Task: estimate the HISS result for missing O atom with F added, near the boundary of amorphous SiO₂ on amorphous InGaZnO₄ (model 2) (5.7 angstroms inside the SiO₂ (amorphous) from interface 1) (remark: one site in one model; not checked against measurements).
Answer: F binding energy at fixed charge state q = +1 (free-atom reference, positive = bound) 7.19 eV, F binding energy at fixed charge state q = 0 (free-atom reference, positive = bound) 3.75 eV, Eb(F) at EF = EV of a-InGaZnO₄ (vs. free F atom, Eb > 0 means bound) 3.83 eV, dissociation energy for release of a free F atom, EF at midgap of a-InGaZnO₄ 5.61 eV and Eb(F) at EF = EC of a-InGaZnO₄ (vs. free F atom, Eb > 0 means bound) 4.49 eV